Calculated properties

Q: What does r²SCAN give for C on O's site in a stack of monoclinic HfO2(010) between TiN(001) electrodes (2.2 Å from the electrode's outer plane at interface 1, at a site bonded to 3 Hf + 1 Ti, 9.4×10¹³ per cm²) (remark: one site in one model; includes another atom's leaving its site; includes a wider rearrangement of the stack; only its sign was checked against measurements)?
A: The shift of the electron barrier (positive if the effective work function rises) is 0.13 eV.

Task: estimate the HSE06 result for TiN(001)/a-ZrO2/TiN(001) stack with 5.2 excess O nm⁻² and an interstitial H (2.0 Å from the electrode's outer plane at interface 1, 8.6×10¹³ per cm²) (remark: one site in one model; only its sign was checked against measurements).
Answer: shift of the electron barrier (positive if the effective work function rises) -0.12 eV